Task: estimate the LDA result for NbWPtCu (Pmm2).
Answer: ΔEf -0.11 eV/atom